crystal; case; theory; remark; relative energy with respect to the bulk rutile phase (P42/mnm) [meV per cation]
10-cation-layer rutile (P42/mnm) TiO2(001) slab in vacuum; bare; one-shot HSE06 on r2SCAN+rVV10 orbitals and geometries; "not checked against measurements; these methods wrongly put other TiO2 phases below rutile"; 345.0